Computed values

Nb<sub>2</sub>WC<sub>3</sub>(10-10) surface (space group No. 189) by r2SCAN meta-GGA => work function φ 4.13 eV
L10 PdCd by r2SCAN meta-GGA => bulk elastic modulus 129 GPa
GaSCl (space group P3c1), (10-13) surface by r2SCAN+D4 => γ<sub>surf</sub> 0.29 J/m2
Fe2RuAl2Si3 (space group P-1), (10-2) surface by r2SCAN meta-GGA => ionization potential 4.11 eV